Task: estimate the r2SCAN+rVV10 result for BiAgS₂ (No. 227).
Answer: G 20 GPa and Young's modulus 56 GPa

Q: What does DFT-r2SCAN give for Ru₄V₃Mg (No. 229)?
A: The G is 119 GPa and the Young's modulus is 306 GPa.